formula & symmetry & system & method & remark & E_vac − E_CBM [eV] & lab value \\
\hline
TlIn2P3 & P3m1 & (11-20) surface, 8.4 Å film & HSEsol & - & 3.99 & - \\
9R-ZnS & R3m & (11-20) surface, 3.7 Å film & HSE & - & 2.58 & ZnS (phase not stated): electron affinity = 3.9 eV (300 K) \\
ordered WSe1.5Te0.5 & #26 & isolated sheet, N = 2 layers & PBE+D3(BJ) & doubtful & 4.10 & - \\
PbSnBr4 & #12 & isolated sheet, N = 2 layers & rev-vdW-DF2 & - & 4.48 & - \\
B3 MgSe(110) slab & - & 4.2-Å-thick slab & r²SCAN & - & 3.01 & - \\
alpha-SnO & P4/nmm & sheet, 3 layers & LDA & - & 3.94 & SnO (P4/nmm): electron affinity = 3.8 eV (printed film about 4 nm thick, UPS) \\
SiO2(10-10) slab & #155 & 9.3-Å-thick slab & HSE06@PBE & - & 3.66 & SiO2 (phase not stated): electron affinity = 0.9 eV \\
lautite (CuAsS) & - & (100) slab, 11.2-Å-thick slab & PBE+D3 & - & 4.16 & - \\
clinopyroxene MgGeO3 & C2/c & (001) surface, 5.1 Å film & GGA-PBE & - & 3.68 & - \\
ordered Ge0.5SiSn0.5C(11-20) slab & #156 & 3.5-Å-thick slab & r²SCAN+D3(BJ)-ATM & - & 4.07 & - \\
Ge(001) slab & - & film thickness: 4.3 Å, termination: H & LDA & - & 3.75 & - \\
Y2GeI2 & #166 & isolated sheet, N = 3 layers & PBE+D3(BJ) & - & 4.38 & - \\
Ga3PAs2(100) slab & #31 & 4.0-Å-thick slab & WC & - & 3.73 & - \\
NaCl-type RbBr(110) slab & - & 14.5-Å-thick slab & LDA & - & 1.41 & - \\
ordered SnS1.25Se0.75 & - & isolated sheet & HSE & doubtful & 4.91 & - \\
ordered Cd0.5Zn0.5Te(11-20) slab & #156 & 6.7-Å-thick slab & GGA-PBE & - & 3.60 & - \\
rutile HfO2(001) slab & - & 19.4-Å-thick slab & r²SCAN & - & 1.64 & HfO2 (phase not stated): electron affinity = 2.5 eV \\
ordered Hf0.5Ti0.5O2(001) slab & #13 & 10.1-Å-thick slab & r²SCAN & - & 3.66 & - \\
CuInSTe(11-20) slab & #160 & 8.4-Å-thick slab & GGA-PBEsol & - & 4.69 & - \\
β-TaNO(001) slab & - & 5.1-Å-thick slab & PBE0@PBE & - & 4.06 & - \\
BiSbTe3 & #10 & isolated sheet, N = 2 layers & r²SCAN+D3(BJ) & - & 4.32 & - \\
WO2 & R3m & sheet, 4 layers & GGA-PBE & - & 5.35 & - \\
rock-salt LaAs(001) slab & - & 15.3-Å-thick slab & r²SCAN & - & 3.75 & - \\
ordered Hf0.5Zr0.5O2(010) slab & #7 & 5.0-Å-thick slab & GGA-PBEsol & - & 3.80 & - \\